| Compound | Case | Theory | Remark | d_min(Hf–O) [Å] | Longest Hf–O bond length [Å] | Hafnium–fluorine bond distance to the adsorbate [Å] |
|---|---|---|---|---|---|---|
| amorphous HfO2 surface at a coverage of 6.7 F atoms per nm² | surface Hf atom (bonded to 7 O, and to F of the adsorbate; 3.8 Å below the adsorbate-free surface's top heavy atom) beside intact adsorbed BF3, adsorbate coverage of 0.84 per nm² | r2SCAN+rVV10 | one small patch, and a learned potential made the glass; the surface is metastable, as it has a lower form | 2.07 | 2.38 | 2.38 |